Computed values

We ran ωB97X-D3(BJ) on the gas-phase abstraction Ga(C2H5)3 + O → Ga(CH3CH)(C2H5)2 + OH and found that its length of the first reactant's carbon–hydrogen bond undergoing reaction is 1.11 Å, its C-H Mayer BO (reacting bond, reactant 1) is 0.92, its Hirshfeld atomic charge on gallium in reactant 1 is 0.50 e and its q(C) at the reaction center of reactant 1 (Hirshfeld) is -0.23 e.

When the transition state of the gas-phase abstraction Ru(Me-amd)2(CO)2 + CH3 → Ru(CH3NC(CH3)NCH2)(Me-amd)(CO)2 + CH4 (doublet path; Me-amd: N,N'-dimethylacetamidinate) is calculated with ωB97X-D3(BJ), the C-H distance (breaking bond) is 1.26 Å, the breaking-bond C-H MBO is 0.63, the incipient C–H bond distance is 1.49 Å and the Mayer's bond order for the nascent carbon-hydrogen bond is 0.41.

We ran ωB97X-D3(BJ) on the gas-phase reaction Ir[MeC(NMe)2](CO)2 + O → Ir(CH3NC(CH2)NCH3)(CO)2 + OH (Me-amd: N,N'-dimethylacetamidinate) and found that its length of the first reactant's carbon–hydrogen bond undergoing reaction is 1.10 Å, its C-H Mayer BO (reacting bond, reactant 1) is 0.94, its Hirshfeld atomic charge on iridium in reactant 1 is 0.06 e and its q(C) at the reaction center of reactant 1 (Hirshfeld) is -0.10 e.

We ran ωB97X-D3(BJ) on the formation of MoH(CH3)I4 from MoI4 and CH4 by gas-phase oxidative addition and found that its distance in the product between the formerly bonded C and H atoms is 2.06 Å, its Mayer bond order between the formerly bonded C and H atoms in the product is 0.00, its length of the new molybdenum–carbon bond in the reaction product is 2.16 Å, its Mo–C Mayer bond order in the product (new bond) is 1.05, its length of the new molybdenum–hydrogen bond in the reaction product is 1.62 Å and its Mo–H Mayer bond order in the product (new bond) is 0.80.

We ran ωB97X-D3(BJ) on the gas-phase abstraction Nb((CH3)3CN)(N(CH3)2)3 + CH3 → Nb(CH3C(CH2)(CH3)N)(N(CH3)2)3 + CH4 and found that its length of the first reactant's carbon–hydrogen bond undergoing reaction is 1.10 Å, its C-H Mayer BO (reacting bond, reactant 1) is 0.96, its Hirshfeld atomic charge on niobium in reactant 1 is 0.78 e and its q(C) at the reaction center of reactant 1 (Hirshfeld) is -0.12 e.

We ran ωB97X-D3(BJ) on the gas-phase abstraction W((CH3)3CN)2(N(CH3)2)2 + H → W((CH3)3CN)2(CH3NCH2)(N(CH3)2) + H2 and found that its length of the first reactant's carbon–hydrogen bond undergoing reaction is 1.10 Å, its C-H Mayer BO (reacting bond, reactant 1) is 0.95, its Hirshfeld atomic charge on tungsten in reactant 1 is 0.65 e and its q(C) at the reaction center of reactant 1 (Hirshfeld) is -0.07 e.

We ran ωB97X-D3(BJ) on the transition state of the gas-phase abstraction Mo(N(CH3)2)4 + CH3 → Mo(CH3NCH2)(N(CH3)2)3 + CH4 (doublet path) and found that its C-H distance (breaking bond) is 1.48 Å, its breaking-bond C-H MBO is 0.37, its incipient C–H bond distance is 1.44 Å and its Mayer's bond order for the nascent carbon-hydrogen bond is 0.39.

When the gas-phase abstraction Cu(hfac)(cod) + H → Cu(cyclo[CH2CH2CHCHCH2CHCHCH])(hfac) + H2 (cod: 1,5-cyclooctadiene, hfac: hexafluoroacetylacetonate) is calculated with ωB97X-D3(BJ), the length of the first reactant's carbon–hydrogen bond undergoing reaction is 1.10 Å, the C-H Mayer BO (reacting bond, reactant 1) is 0.95, the Hirshfeld atomic charge on copper in reactant 1 is 0.42 e and the q(C) at the reaction center of reactant 1 (Hirshfeld) is -0.07 e.

When the C-H pair (C off-centre on a vacant Ni site and interstitial H) in NiSi (Pnma) (MnP type structure, 96-site supercell) is calculated with r²SCAN, the distance between the carbon and hydrogen atoms in the most energetically favorable arrangement found is 1.08 Å.

When the reactant complex of the gas-phase abstraction Ru(CH2CHCHCH2)(PhEt) + O → Ru(cyclo[C(CHCH3)CHCHCHCHCH])(CH2CHCHCH2) + OH (triplet; PhEt: ethylbenzene) is calculated with ωB97X-D3(BJ), the C–H separation for the bond that undergoes scission in the reaction is 1.10 Å, the Mayer bond order of the C–H bond broken in the reaction is 0.94, the oxygen–hydrogen distance for the bond that the reaction forms is 2.62 Å and the Mayer bond order for the oxygen–hydrogen bond established in the course of the reaction is 0.00.

We ran ωB97X-D3(BJ) on the transition state of the gas-phase abstraction Sc(N(CH3)2)3 + OH → Sc(CH3NCH2)(N(CH3)2)2 + H2O (doublet path) and found that its C-H distance (breaking bond) is 1.42 Å, its breaking-bond C-H MBO is 0.52, its incipient O–H bond distance is 1.23 Å and its Mayer's bond order for the nascent oxygen-hydrogen bond is 0.43.

When the reactant complex of the gas-phase abstraction Ru(EtCp)2 + F → Ru(cyclo[C(CHCH3)CHCHCHCH])(EtCp) + HF (doublet) is calculated with ωB97X-D3(BJ), the C–H separation for the bond that undergoes scission in the reaction is 1.10 Å, the Mayer bond order of the C–H bond broken in the reaction is 0.92, the fluorine–hydrogen distance for the bond that the reaction forms is 2.34 Å and the Mayer bond order for the fluorine–hydrogen bond established in the course of the reaction is 0.00.